Relaxed structures from a DFT study of Ni on Ga's site at the perfect screw dislocation in GaP (F-43m)

They can include metastable forms and reference structures, such as a clean host or a free molecule. Learned potentials proposed many of the starting structures, and made any amorphous part.

The defect in the dipole's cell (Ga287NiP288, charge +1, net moment 2 μB), relaxed in r2SCAN:
576
Lattice="20.4179 -18.8984 1.9269 19.8643 18.8984 -1.9277 0 0 15.4207" pbc="T T T"
Ga 28.944 9.837 -0.945
P 13.307 8.988 -0.71
P 26.705 9.095 -0.73
Ga 13.302 6.627 -0.64
Ga 15.531 9.789 -0.57
Ga 24.45 13.034 -0.577
P 17.793 5.891 -0.478
P 24.478 5.952 -0.542
Ga 20.013 6.7 -0.465
P 20.005 9.06 -0.508
Ga 22.23 9.867 -0.547
P 15.529 12.151 -0.537
P 22.223 12.228 -0.49
Ga 17.75 12.958 -0.455
Ga 17.821 3.534 -0.335
P 17.728 15.318 -0.313
Ga 19.942 16.138 -0.287
Ga 15.79 0.368 -0.033
Ga 22.35 0.428 -0.029
Ga 39.152 0.388 0.024
P 19.87 18.492 -0.032
P 13.641 -0.485 0.05
Ga 5.565 0.458 0.097
P 24.716 -3.505 0.398
Ga 13.576 -2.841 0.371
P 5.475 2.805 0.372
Ga 34.595 3.476 0.391
Ga 26.956 -2.734 0.506
P 32.358 2.645 0.531
Ga 7.7 3.554 0.612
Ga 11.349 -6.053 0.74
P 11.394 -3.735 0.662
P 7.7 5.925 0.717
P 29.215 -6.674 0.827
Ga 30.081 6.675 0.854
P 30.081 9.038 0.932
Ga 9.931 6.669 1.034
P 9.936 9.038 0.958
P 9.089 -6.702 1.068
Ga 31.429 -5.89 1.158
P 27.836 5.962 1.153
Ga 12.173 9.789 1.168
Ga 25.587 9.883 1.235
P 31.393 -3.477 1.252
P 12.237 2.679 1.299
Ga 27.811 3.619 1.261
P 14.436 5.859 1.33
P 25.589 12.248 1.305
Ga 6.767 -2.664 1.45
Ga 16.66 6.659 1.426
Ga 23.357 6.732 1.397
P 16.654 9.021 1.374
P 23.356 9.091 1.365
Ga 18.877 9.826 1.421
Ga 14.401 12.938 1.373
P 4.555 -3.501 1.517
Ga 33.65 -2.8 1.522
P 10.303 -0.553 1.505
P 25.606 2.813 1.526
Ga 14.451 3.496 1.475
P 21.137 5.922 1.471
P 18.868 12.187 1.467
Ga 21.09 12.996 1.461
P 18.946 2.743 1.628
Ga 21.157 3.563 1.612
P 21.058 15.353 1.613
P 33.49 -0.451 1.839
Ga 12.441 0.354 1.85
P 23.465 -0.372 1.94
Ga 2.199 0.421 1.924
Ga 19.027 0.39 1.91
Ga 35.755 0.362 1.931
Ga 25.655 0.481 1.925
P 16.824 -0.433 1.956
P 6.688 -0.325 2.005
P 19.224 -16.155 2.196
Ga 21.441 -15.337 2.215
P 21.342 -3.541 2.214
Ga 16.885 -2.79 2.196
P 21.415 -12.977 2.35
P 14.672 -3.605 2.318
Ga 23.557 -2.725 2.264
P 35.721 2.709 2.279
Ga 4.361 3.585 2.311
Ga 16.938 -12.247 2.388
Ga 23.638 -12.174 2.426
P 16.93 -9.884 2.442
Ga 19.156 -9.076 2.399
P 19.147 -6.713 2.354
Ga 14.681 -5.965 2.444
Ga 21.369 -5.903 2.363
P 14.707 -13.056 2.477
P 23.634 -9.81 2.458
P 25.861 -6.641 2.525
Ga 10.196 -2.802 2.499
Ga 12.456 -9.112 2.646
Ga 25.859 -9.007 2.591
P 28.113 -3.486 2.57
P 8.825 2.885 2.626
Ga 31.198 3.46 2.608
P 12.459 -6.757 2.664
Ga 28.1 -5.871 2.706
P 31.21 5.838 2.71
Ga 8.745 0.563 2.898
Ga 28.948 9.848 2.911
P 11.077 5.871 3.027
P 32.593 -6.746 3.076
Ga 7.963 -5.864 3.056
P 28.97 2.719 3.072
Ga 11.077 3.498 3.125
Ga 26.713 6.721 3.13
P 13.295 9.021 3.144
P 26.713 9.085 3.128
P 7.987 -3.488 3.218
Ga 13.304 6.652 3.215
Ga 30.308 -2.761 3.265
P 24.481 5.951 3.316
P 20.002 9.053 3.346
Ga 15.526 9.801 3.283
Ga 22.226 9.861 3.307
P 15.519 12.164 3.314
Ga 24.447 13.025 3.272
P 34.804 -3.599 3.426
Ni 28.759 0.543 3.363
P 17.786 5.879 3.376
Ga 20.007 6.692 3.39
P 22.221 12.221 3.363
Ga 17.743 12.966 3.4
Ga 3.408 -2.725 3.501
P 15.587 2.703 3.461
Ga 17.808 3.518 3.521
Ga 24.487 3.597 3.46
P 17.715 15.328 3.541
Ga 37.022 -2.789 3.551
P 22.28 2.777 3.558
Ga 19.931 16.144 3.571
P 3.267 -0.379 3.832
P 36.957 -0.432 3.791
Ga 15.63 0.357 3.825
Ga 22.344 0.423 3.832
Ga 39.167 0.389 3.841
P 19.848 18.499 3.831
P 13.384 -0.459 3.923
P 20.154 -0.406 3.854
P 26.806 -0.339 3.874
Ga 5.448 0.426 3.917
Ga 32.543 0.366 3.923
P 22.564 -16.123 4.12
P 18.007 -3.582 4.136
Ga 20.218 -2.762 4.113
Ga 18.087 -15.379 4.151
Ga 13.524 -2.81 4.225
P 5.487 2.797 4.228
P 18.062 -13.019 4.296
Ga 20.288 -12.208 4.285
P 20.278 -9.846 4.328
P 22.493 -6.678 4.316
Ga 18.027 -5.942 4.275
P 24.68 -3.512 4.254
Ga 34.596 3.5 4.27
P 24.758 -12.955 4.36
Ga 15.809 -9.114 4.387
Ga 22.504 -9.042 4.369
P 15.807 -6.753 4.356
Ga 24.718 -5.877 4.41
Ga 26.89 -2.692 4.355
P 30.382 -0.492 4.37
P 32.375 2.688 4.441
Ga 13.584 -12.281 4.452
Ga 26.983 -12.17 4.533
P 13.584 -9.922 4.524
P 26.983 -9.81 4.541
P 11.278 -3.512 4.497
Ga 7.69 3.67 4.508
Ga 11.298 -5.907 4.588
P 7.683 6.002 4.585
P 29.226 -6.702 4.686
Ga 30.068 6.657 4.7
Ga 29.219 -9.066 4.762
P 9.939 9.047 4.816
P 30.076 9.025 4.78
P 9.08 -6.682 4.928
Ga 9.936 6.681 4.889
Ga 31.484 -6.042 4.998
P 27.845 5.884 5.006
P 31.528 -3.713 5.08
Ga 27.85 3.5 5.085
Ga 12.175 9.791 5.053
Ga 25.578 9.882 5.082
P 12.224 2.631 5.184
P 14.429 5.842 5.181
P 16.651 9.017 5.224
P 23.352 9.087 5.219
P 25.575 12.241 5.16
Ga 14.404 12.929 5.243
Ga 6.786 -2.7 5.278
Ga 14.444 3.471 5.338
P 21.133 5.92 5.325
Ga 16.655 6.652 5.28
Ga 23.353 6.727 5.251
Ga 18.876 9.826 5.273
P 18.87 12.189 5.317
Ga 21.094 13 5.312
P 4.561 -3.515 5.364
Ga 33.717 -2.836 5.377
P 25.611 2.792 5.383
Ga 8.716 0.52 5.515
P 18.943 2.742 5.48
Ga 21.154 3.562 5.465
P 21.067 15.361 5.46
P 33.775 -0.481 5.699
Ga 19.017 0.387 5.732
Ga 25.637 0.446 5.721
P 6.578 -0.375 5.793
P 16.821 -0.441 5.752
P 23.443 -0.377 5.798
Ga 2.193 0.422 5.808
Ga 35.931 0.369 5.78
Ga 12.353 0.318 5.918
P 19.222 -16.157 6.044
Ga 16.875 -2.795 6.036
Ga 21.439 -15.343 6.063
P 14.665 -3.614 6.141
P 21.335 -3.545 6.079
Ga 23.545 -2.725 6.127
P 35.756 2.708 6.129
Ga 4.359 3.584 6.15
P 21.415 -12.983 6.202
Ga 16.941 -12.239 6.247
P 19.145 -6.713 6.214
Ga 21.366 -5.905 6.222
P 14.714 -13.04 6.348
Ga 23.638 -12.178 6.281
P 16.931 -9.879 6.303
P 23.629 -9.818 6.312
Ga 19.156 -9.074 6.257
Ga 14.677 -5.974 6.284
Ga 25.857 -9.031 6.441
P 25.849 -6.668 6.373
P 28.086 -3.528 6.383
P 8.82 2.76 6.416
Ga 12.449 -9.12 6.467
P 12.45 -6.759 6.459
Ga 28.08 -5.893 6.547
Ga 31.177 3.503 6.493
Ga 10.196 -2.896 6.566
P 30.455 -0.596 6.63
P 31.204 5.869 6.572
Ga 28.942 9.833 6.76
Ga 7.943 -5.877 6.921
Ga 30.339 -2.921 6.912
P 10.291 -0.572 6.91
P 11.064 5.864 6.878
Ga 26.703 6.728 6.945
P 32.593 -6.746 6.986
P 28.96 2.75 7.019
Ga 11.038 3.497 6.954
P 13.306 8.986 6.997
P 26.705 9.085 6.966
P 7.947 -3.515 7.103
Ga 13.303 6.626 7.068
Ga 15.531 9.787 7.14
Ga 24.448 13.036 7.128
P 17.792 5.891 7.231
P 24.479 5.943 7.165
Ga 20.012 6.7 7.244
P 20.003 9.06 7.202
Ga 22.228 9.869 7.16
P 15.53 12.149 7.172
P 22.221 12.23 7.219
P 34.811 -3.61 7.312
Ga 3.42 -2.715 7.349
P 15.612 2.71 7.322
Ga 24.492 3.586 7.308
Ga 17.751 12.958 7.256
Ga 37.024 -2.793 7.422
P 22.276 2.777 7.412
Ga 17.82 3.533 7.375
P 17.73 15.318 7.397
Ga 19.943 16.138 7.423
Ga 32.514 0.321 7.557
P 3.346 -0.366 7.691
P 20.11 -0.403 7.71
P 26.71 -0.379 7.702
P 36.969 -0.439 7.699
Ga 15.791 0.367 7.676
Ga 22.309 0.424 7.678
Ga 39.165 0.389 7.725
P 19.871 18.493 7.678
P 13.642 -0.486 7.76
Ga 5.564 0.458 7.807
Ga 28.848 0.523 7.942
P 22.558 -16.121 7.976
Ga 18.104 -15.368 8.007
P 17.988 -3.575 7.99
Ga 20.199 -2.758 7.967
P 18.073 -13.012 8.149
Ga 20.295 -12.205 8.138
Ga 18.017 -5.936 8.131
P 24.696 -3.52 8.105
Ga 13.576 -2.842 8.081
P 5.474 2.805 8.081
Ga 34.593 3.477 8.108
P 24.76 -12.953 8.217
P 20.282 -9.845 8.182
Ga 15.802 -9.102 8.244
Ga 22.507 -9.042 8.225
P 15.794 -6.74 8.213
P 22.496 -6.681 8.171
Ga 26.917 -2.706 8.2
Ga 13.576 -12.251 8.311
Ga 24.72 -5.881 8.262
P 32.371 2.636 8.26
Ga 7.699 3.552 8.322
Ga 26.98 -12.152 8.418
P 13.57 -9.885 8.38
P 26.983 -9.796 8.409
Ga 11.348 -6.054 8.448
P 11.394 -3.736 8.371
P 7.699 5.924 8.427
P 29.222 -6.684 8.538
Ga 29.225 -9.055 8.622
Ga 30.077 6.693 8.559
P 30.082 9.053 8.642
Ga 9.931 6.666 8.746
P 9.937 9.033 8.669
P 9.088 -6.704 8.775
Ga 31.446 -5.928 8.87
Ga 27.828 3.676 8.918
P 27.825 6.004 8.857
Ga 12.177 9.775 8.883
Ga 25.586 9.888 8.93
P 31.437 -3.537 8.957
P 12.237 2.679 9.01
P 14.435 5.86 9.041
P 25.589 12.252 9.008
Ga 16.66 6.659 9.137
Ga 23.357 6.733 9.098
P 16.653 9.021 9.086
P 23.356 9.093 9.07
Ga 18.877 9.827 9.131
Ga 14.405 12.927 9.087
P 4.553 -3.499 9.225
Ga 33.679 -2.816 9.231
Ga 6.766 -2.663 9.159
P 10.304 -0.553 9.215
P 25.628 2.802 9.232
Ga 14.451 3.496 9.186
P 21.137 5.923 9.18
P 18.867 12.187 9.179
Ga 21.089 12.996 9.172
P 18.945 2.744 9.339
Ga 21.155 3.564 9.319
P 21.057 15.354 9.325
P 33.566 -0.462 9.524
P 23.413 -0.378 9.645
Ga 2.2 0.421 9.635
Ga 12.442 0.354 9.56
Ga 19.021 0.392 9.626
Ga 25.591 0.437 9.571
Ga 35.803 0.363 9.628
P 16.82 -0.432 9.671
P 6.686 -0.325 9.715
P 19.229 -16.154 9.903
Ga 21.444 -15.336 9.923
P 21.333 -3.547 9.924
Ga 16.884 -2.789 9.909
P 14.672 -3.603 10.029
Ga 23.543 -2.727 9.967
P 35.742 2.71 9.984
Ga 4.362 3.585 10.021
P 21.416 -12.977 10.059
Ga 16.939 -12.246 10.099
Ga 23.639 -12.174 10.136
Ga 19.156 -9.076 10.109
P 19.144 -6.715 10.064
Ga 21.365 -5.906 10.072
P 14.711 -13.054 10.189
P 16.93 -9.884 10.153
P 23.634 -9.81 10.167
P 25.862 -6.644 10.231
Ga 14.682 -5.962 10.154
Ga 10.197 -2.801 10.208
Ga 25.859 -9.008 10.3
P 28.125 -3.489 10.251
P 8.824 2.884 10.336
Ga 31.225 3.513 10.303
Ga 12.457 -9.105 10.356
P 12.46 -6.751 10.374
Ga 28.1 -5.87 10.407
P 31.225 5.877 10.415
Ga 28.889 0.575 10.529
Ga 8.744 0.563 10.609
Ga 28.95 9.862 10.617
P 11.077 5.87 10.739
P 32.601 -6.765 10.795
Ga 7.963 -5.862 10.762
P 28.97 2.897 10.8
Ga 11.076 3.497 10.836
Ga 26.695 6.768 10.818
P 26.707 9.118 10.833
P 7.987 -3.486 10.927
Ga 30.346 -2.833 10.931
Ga 13.305 6.649 10.929
P 13.296 9.018 10.862
P 24.48 5.96 11.02
Ga 15.527 9.798 10.997
Ga 22.228 9.861 11.015
P 15.519 12.162 11.031
Ga 24.449 13.023 10.981
P 34.815 -3.609 11.142
Ga 24.489 3.603 11.135
P 17.786 5.881 11.087
Ga 20.008 6.693 11.099
P 20.003 9.054 11.057
P 22.222 12.221 11.073
Ga 17.743 12.965 11.114
Ga 3.407 -2.725 11.213
P 15.588 2.705 11.172
Ga 17.808 3.52 11.232
Ga 37.029 -2.792 11.265
P 22.283 2.783 11.266
P 17.713 15.327 11.259
Ga 19.93 16.144 11.285
P 3.264 -0.379 11.544
P 36.968 -0.434 11.506
P 26.85 -0.316 11.493
Ga 15.63 0.359 11.54
Ga 22.339 0.431 11.543
P 13.384 -0.457 11.635
P 20.153 -0.403 11.574
Ga 5.446 0.426 11.629
Ga 32.635 0.364 11.572
Ga 39.175 0.389 11.557
P 19.844 18.498 11.551
P 22.565 -16.123 11.829
P 18.011 -3.578 11.848
Ga 20.221 -2.759 11.825
P 30.5 -0.564 11.844
Ga 18.1 -15.375 11.86
Ga 13.525 -2.807 11.936
P 5.486 2.797 11.939
P 18.069 -13.014 12.005
Ga 20.293 -12.204 11.995
P 20.282 -9.842 12.038
P 22.499 -6.672 12.024
Ga 18.031 -5.937 11.986
P 24.696 -3.5 11.951
Ga 26.905 -2.665 12.019
Ga 34.621 3.507 11.969
P 24.758 -12.954 12.07
Ga 15.816 -9.104 12.097
Ga 22.508 -9.036 12.079
P 15.812 -6.745 12.067
Ga 24.724 -5.867 12.114
P 32.404 2.686 12.114
Ga 13.596 -12.259 12.158
Ga 26.983 -12.17 12.243
P 13.593 -9.905 12.234
P 11.279 -3.506 12.208
Ga 7.689 3.671 12.219
P 26.982 -9.811 12.251
Ga 11.3 -5.9 12.298
P 7.683 6.002 12.296
P 29.226 -6.704 12.392
Ga 30.082 6.691 12.4
Ga 29.218 -9.067 12.471
P 9.938 9.049 12.527
P 30.082 9.051 12.49
P 9.081 -6.67 12.638
Ga 9.935 6.682 12.6
Ga 31.486 -6.062 12.716
Ga 27.803 3.652 12.741
P 27.833 5.99 12.71
P 31.531 -3.738 12.788
Ga 12.173 9.792 12.771
Ga 25.578 9.888 12.798
P 12.224 2.631 12.895
P 14.43 5.842 12.894
P 16.653 9.017 12.936
P 23.352 9.089 12.93
P 25.575 12.245 12.874
Ga 6.787 -2.7 12.988
Ga 14.444 3.472 13.05
P 21.135 5.923 13.036
Ga 16.656 6.652 12.991
Ga 23.354 6.731 12.957
Ga 18.878 9.825 12.984
P 18.872 12.188 13.029
Ga 14.4 12.93 12.958
Ga 21.096 12.999 13.024
P 4.562 -3.516 13.075
Ga 33.716 -2.85 13.086
P 25.614 2.83 13.08
Ga 8.716 0.52 13.226
P 18.946 2.744 13.191
Ga 21.156 3.566 13.172
P 21.069 15.359 13.172
P 33.78 -0.486 13.402
Ga 25.675 0.484 13.361
P 6.578 -0.375 13.503
P 16.826 -0.437 13.467
P 23.487 -0.366 13.498
Ga 2.191 0.421 13.523
Ga 19.022 0.39 13.451
Ga 35.939 0.366 13.497
Ga 12.352 0.319 13.63
Ga 16.879 -2.791 13.748
P 19.228 -16.156 13.755
Ga 21.443 -15.341 13.775
P 21.353 -3.534 13.788
Ga 23.57 -2.72 13.83
P 35.762 2.708 13.837
P 21.417 -12.981 13.913
P 19.154 -6.706 13.924
Ga 21.376 -5.897 13.931
P 14.668 -3.609 13.852
Ga 4.358 3.584 13.861
Ga 16.95 -12.233 13.956
Ga 23.64 -12.176 13.992
P 16.938 -9.872 14.013
P 23.63 -9.815 14.022
Ga 19.163 -9.068 13.967
Ga 14.682 -5.967 13.994
P 14.723 -13.033 14.052
Ga 25.858 -9.028 14.15
P 25.849 -6.663 14.08
P 28.076 -3.525 14.072
P 30.473 -0.592 14.105
P 8.82 2.76 14.126
Ga 31.247 3.524 14.138
Ga 12.457 -9.105 14.176
P 12.454 -6.748 14.17
Ga 28.08 -5.895 14.251
Ga 10.196 -2.894 14.278
P 31.212 5.883 14.269
Ga 7.944 -5.875 14.634
Ga 30.313 -2.918 14.584
P 10.29 -0.57 14.622
P 28.962 2.908 14.645
P 11.064 5.866 14.589
P 32.587 -6.743 14.71
Ga 11.037 3.498 14.665
Ga 26.698 6.743 14.681
P 7.948 -3.513 14.815
Ga 28.663 0.653 14.786
P 34.798 -3.607 15.032
P 15.613 2.71 15.033
Ga 24.483 3.599 15.012
Ga 37.014 -2.793 15.137
Ga 3.422 -2.717 15.061
P 22.278 2.779 15.12
Ga 32.519 0.351 15.242
P 3.347 -0.368 15.403
P 20.14 -0.397 15.42
P 26.743 -0.374 15.44
P 36.95 -0.439 15.427
P 22.558 -16.121 15.689
Ga 18.11 -15.366 15.718
P 17.997 -3.57 15.7
Ga 20.211 -2.754 15.677
Ga 20.298 -12.202 15.849
Ga 18.023 -5.932 15.841
P 18.075 -13.01 15.86
P 24.76 -12.952 15.928
P 20.286 -9.841 15.894
Ga 22.511 -9.036 15.936
P 15.799 -6.736 15.923
P 22.504 -6.673 15.882
Ga 13.588 -12.242 16.015
Ga 15.808 -9.098 15.953
Ga 24.73 -5.873 15.973
Ga 26.98 -12.15 16.128
P 13.574 -9.878 16.088
P 26.983 -9.792 16.119
Ga 29.224 -9.049 16.331
